Simulation summary

We ran HSE12 on Au2Cu3 (R-3m) and found that its calculated energy gap is 0.00 eV. We ran HSE on Mg$_{3}$Y$_{3}$Au$_{2}$Al (P-62m, no. 189) and found that its density of states N(E) averaged over approximately E$_{F}$ ± 0.4 eV is 0.501 states/eV per atom. When Na$_{2}$ZnTiSSe$_{3}$ (Cm, no. 8) is calculated with MACE-MPA-0+D3(BJ) (machine-learned potential), the volume per atom is 23.7 Å3/atom. When SrSbS$_{2}$I(010) (P2$_{1}$/m, no. 11) (15.7 Å slab) is calculated with r²SCAN (remark: doubtful: it includes the strain energy of another functional's geometry), the surface energy σ is 0.19 J/m². We ran GGA-PBEsol on CeCoGeH(100) (P4/nmm, no. 129) (9.9 Å slab) and found that its work function is 3.33 eV. We ran PBEsol+DMFT on Zr$_{5}$MoRh$_{4}$(110) (P4/mmm, no. 123) (4.7 Å slab) and found that its maximum long-time d-shell magnetic moment in the paramagnetic phase is 0.321 Bohr magnetons, its largest instantaneous d-electron local moment is 1.826 Bohr magnetons and its mass enhancement factor is 1.094. We ran GGA-PBEsol on ZrNi$_{2}$Sn(11-20) (P6$_{3}$/mmc, no. 194) (10.6 Å slab) and found that its surface energy σ is 1.90 J/m². When a nickel atom occupying a rhodium lattice site in Mn$_{3}$RhN (P-4m2, no. 115) (1 out of 8) is calculated with GGA-PBEsol, the substitution energy is 0.44 eV. When a silicon atom occupying an aluminum lattice site (next to 2 As and 2 P) in Al$_{2}$GaP$_{2}$As (Imm2, no. 44) (1 out of 10) is calculated with r²SCAN, the lattice parameter a is 3.896 Å, the lattice constant b is 3.893 Å, the cell length c is 16.59 Å, the mean distance between the dopant and its 4 nearest neighbours is 2.328 Å and the relative variation of the volume per atom is -1.022 %. When TaVMo6 (P4/mmm) is calculated with GGA-PBEsol, the density of states N(E) averaged over approximately E$_{F}$ ± 0.4 eV is 0.528 states/eV per atom. When neutral interstitial chlorine in Na$_{2}$CdSnCl$_{6}$ (R3, no. 146) (40-atom supercell, elemental reference states) is calculated with GGA-PBEsol, the formation energy is 0.61 eV. When BeZn$_{2}$S$_{3}$(010) (Imm2, no. 44) (16.5 Å slab) is calculated with GGA-PBEsol, the calculated minimum direct band gap is 2.901 eV. When Sr substituting for Ca in CaMgVO4F (C2/c) (1 in 4) is calculated with HSE, the lattice parameter a is 6.816 Å, the lattice constant b is 9.028 Å, the cell length c is 7.183 Å, the mean distance between the dopant and its 7 nearest neighbours is 2.564 Å and the relative variation of the volume per atom is 1.651 %. When K$_{2}$HgCl$_{4}$ (C2/m, no. 12) is calculated with LDA, the calculated minimum direct band gap is 2.600 eV. When Ti$_{2}$W$_{3}$ (R-3m, no. 166) is calculated with PBEsol+DMFT, the maximum long-time d-shell magnetic moment in the paramagnetic phase is 0.179 Bohr magnetons, the largest instantaneous d-electron local moment is 1.610 Bohr magnetons and the mass enhancement factor is 1.113. When Hf5ZrFeAs2 (Amm2) is calculated with GGA-PBEsol, the density of states N(E) averaged over approximately E$_{F}$ ± 0.4 eV is 0.795 states/eV per atom, the Hill-averaged shear modulus G$_{H}$ is 79.86 GPa, the VRH Young's modulus is 202.4 GPa, the highest zone-center phonon frequency of the computed cell is 226.7 cm^-1, the ΔH$_{mix}$ relative to Zr$_{6}$FeAs$_{2}$ (P-62m) and Hf$_{6}$FeAs$_{2}$ (P-62m) is 12.84 meV/atom and the ν$_{H}$ is 0.268. When W$_{2}$MoVO$_{8}$(010) (Cmm2, no. 35) (10.2 Å slab) is calculated with r²SCAN, the avg. NN distance r$_{NN}$ is 1.916 Å, the vertical distance between the film's topmost and bottommost nuclei is 10.05 Å and the shortest interatomic distance d$_{min}$ is 1.800 Å. We ran HSE on Hf$_{3}$RuZn$_{2}$(110) (P4/mmm, no. 123) (6.9 Å slab) and found that its calculated energy gap is 0.00 eV. When SrCa$_{4}$Bi$_{2}$O$_{2}$ (Pmm2, no. 25) is calculated with LDA (remark: doubtful: it includes the strain energy of another functional's geometry), the ΔH$_{mix}$ relative to Sr$_{5}$Bi$_{2}$O$_{2}$ (P4/mmm) and Ca$_{5}$Bi$_{2}$O$_{2}$ (P4/mmm) is 10.88 meV/atom. When Ba$_{2}$ThCu$_{2}$S$_{5}$ (C2/m, no. 12) is calculated with N12 (remark: doubtful: it includes the strain energy of another functional's geometry), the formation enthalpy is -1.49 eV per atom. When a neutral interstitial oxygen atom in Cd$_{3}$Zn$_{4}$S$_{4}$Se$_{3}$ (R3m, no. 160) (42-atom supercell, elemental reference states) is calculated with MACE-MPA-0 (machine-learned potential), the formation energy is 0.01 eV. We ran GGA-PBEsol on the (110) surface of TiMoSn (I4/mmm) (8.9 Å film) and found that its surface energy σ is 1.71 J/m². When neutral nickel on the iron site (next to 7 Fe, 4 Ga and 3 Ni) in Fe$_{4}$NiGa$_{2}$ (R-3m, no. 166) (28 atoms per supercell) is calculated with r²SCAN, the average outward relaxation of the first-neighbor shell around the defect is -0.002 Å and the displacement d$_{max}$ of the most displaced host atom is 0.059 Å. When a lutetium atom occupying a barium lattice site (8-fold site) in monoclinic barium orthotitanate (1 out of 8) is calculated with HSE, the calculated widest gap in the density of states around E$_{F}$ is 2.965 eV, the calculated ε(lowest unoccupied) − ε(highest occupied) is 1.575 eV, the net magnetic moment of the simulation cell (spin only) is 1 Bohr magnetons and the largest local magnetic moment (spin contribution) is 0.437 Bohr magnetons.